[ωB97M-V with measured sublimation enthalpies and rev-vdW-DF2's formation energy of the solid] the reaction Ni(acac)2(g) + 3 H2(g) + 2 SiH4(g) → NiSi2(s) + 5 C2H4(g) + 4 H2O(g), acac: acetylacetonate (remark: this method missed its lab check): enthalpy change of the reaction at 298 K = -1.19 eV